{"formula": "CdIn2O4", "sg": "I41/amd", "case": "Si substituting for O, 1 in 16", "xc": "r2SCAN", "remark": "doubtful: the moment doesn't fit the electron count, so bands are partly filled on this k-mesh", "total magnetic moment per cell [μ_B]": 1.888, "largest local magnetic moment (spin contribution) [μ_B]": 0.411}